{"formula": "trigonal MoWS₃Se", "sg": "P3m1, trigonal", "case": "(0001) in-plane biaxial strain of +2.4%, no out-of-plane cell relaxation", "xc": "r2SCAN+D3(BJ)", "hole effective mass (harmonic mean over directions) [m_e]": 0.665, "ΔE vs. the undeformed cell [meV/atom]": 17.77, "half-trace of the in-plane stress tensor (compression negative) [GPa]": 6.291}
{"formula": "tetragonal PbCaF₄", "sg": "P4/nmm, tetragonal", "xc": "DFT (LDA)", "hole effective mass (harmonic mean over directions) [m_e]": 2.319}
{"formula": "W2S3Te", "sg": "P3m1", "case": "+0.5% uniaxial strain along [1-100]", "xc": "rev-vdW-DF2", "hole effective mass (harmonic mean over directions) [m_e]": 0.854, "ΔE vs. the undeformed cell [meV/atom]": 0.279, "uniaxial normal stress (compression negative) [GPa]": 1.009}
{"formula": "orthorhombic AuRbSe", "sg": "Cmcm, orthorhombic", "case": "under biaxial strain of +2.4% in the (100) plane", "xc": "DFT-r2SCAN", "hole effective mass (harmonic mean over directions) [m_e]": 0.820}
{"formula": "trigonal AlGaIn₂P₄", "sg": "P3m1, trigonal", "xc": "DFT-PBE", "hole effective mass (harmonic mean over directions) [m_e]": 0.228}
{"formula": "monoclinic ZnNa₂SiO₄", "sg": "Pc, monoclinic", "case": "under biaxial strain of +1.2% in the (001) plane", "xc": "DFT-PBE", "remark": "doubtful", "hole effective mass (harmonic mean over directions) [m_e]": 4.956}
{"formula": "ScAlN2", "sg": "Cm", "case": "-1.5% biaxial strain in the (010) plane", "xc": "DFT-PBEsol", "hole effective mass (harmonic mean over directions) [m_e]": 2.788}
{"formula": "orthorhombic K₂PO₃F", "sg": "Pnma, orthorhombic", "case": "+2.4% uniaxial deformation along [100]", "xc": "DFT-r2SCAN", "remark": "doubtful", "hole effective mass (harmonic mean over directions) [m_e]": 3.484}
{"formula": "hexagonal Ta₂SnBa₃O₉", "sg": "P6₃/mmc, hexagonal", "xc": "DFT-r2SCAN", "hole effective mass (harmonic mean over directions) [m_e]": 0.927}
{"formula": "rhombohedral InScN₂", "sg": "R3̄m, rhombohedral", "xc": "WC", "remark": "doubtful", "hole effective mass (harmonic mean over directions) [m_e]": 0.413}
{"formula": "orthorhombic InLiSe₂", "sg": "Pna2₁, orthorhombic", "xc": "DFT-r2SCAN", "hole effective mass (harmonic mean over directions) [m_e]": 0.667}
{"formula": "tetragonal SnMgO₂", "sg": "P4mm, tetragonal", "case": "P = 4 GPa", "xc": "PBEsol+D3", "hole effective mass (harmonic mean over directions) [m_e]": 0.844}